Computed values

Within PBEsol at r²SCAN's lattice, the (Si_{Hf} + V_{O}) complex in monoclinic hafnium oxide in P21/c (charge state +2, on 3-fold and 4-fold coordinated O sites, C1 symmetry) is found to have an average Si–O bond length over 4 bonds to the defect Si of 1.696 angstrom.